Within DFT-HSE06, Al,Ti-codoped m-Hf0.5Zr0.5O2 (P21/c), 6.25% Al and 3.12% Ti per cation site, compensating V_O on 1.56% of O sites (fully relaxed Zr15Hf14Al2TiO63 supercell, one special quasi-random structure) (remark: not checked against measurements) is found to have a calculated energy band gap (counting any defect levels) of 5.10 eV.

Within HSE06 on r2SCAN+rVV10 geometries, polar orthorhombic ZrO2 (space group Pca2_1) with 3.12% of the cations replaced by Ba and 6.25% by Ta (zero stress, single Zr29Ta2BaO64 SQS, homogeneous polarization switching via the tetragonal phase) is found to have a calculated energy band gap (at the transition state) of 5.25 eV.

Within DFT-PBEsol, polar o-HfO2 with 6.25% of the cations replaced by La and 1.56% of the O sites left vacant as compensation (in-plane lattice fixed to the polar phase's (001) plane at 0% biaxial strain, most stable orientation of this phase, one Hf30La2O63 special quasirandom structure) (remark: not checked against measurements) is found to have a calculated energy band gap (counting any defect levels) of 3.50 eV.

Within DD-PBE0 on r2SCAN+rVV10 geometries, perovskite BaZrO3 with 2 N for O and 1 O vacancy in 8 formula units (lowest arrangement found, stress-free, space group Pm) (remark: not checked against measurements) is found to have a calculated energy band gap of 3.49 eV.

Within HSE06 on r2SCAN+rVV10 geometries, polar o-HfO2 with 6.25% of the cations replaced by Y and 1.56% of the O sites left vacant as compensation (uniform switching with polar-spacer interchange, (111) film, ε_biax = 0%, one quasirandom Hf30Y2O63 cell) is found to have a calculated energy band gap (at the transition state) of 5.40 eV.

Within HSE06 on r2SCAN+rVV10 geometries, polar orthorhombic ZrO2 (space group Pca2_1) with 3.12% of the cations replaced by Y and 3.12% by V (zero stress, one Zr30YVO64 SQS supercell, best unconstrained minimum-energy path found for switching 32 f.u.) is found to have a calculated energy band gap (at the transition state) of 3.70 eV.

Within HSE06 on r2SCAN+rVV10 geometries, perovskite-phase CaTiO3 with 1 tungsten substituted for titanium and 1 calcium vacancy for every 8 formula units (stress-free P1 structure, lowest-energy arrangement identified) (remark: not checked against measurements) is found to have a calculated energy band gap of 3.52 eV.

the antipolar Pbca phase of HfO2 with Gd substituted on 6.25% of the cation sites and 1.56% of the O sites vacant for charge compensation (in-plane lattice fixed to the polar phase's (111) plane at -2% biaxial strain, most stable orientation of this phase, one Hf30Gd2O63 special quasirandom structure) was studied in HSE06 on r2SCAN+rVV10 geometries (remark: not checked against measurements; 4f levels left out), where its calculated energy band gap (counting any defect levels) equals 5.57 eV.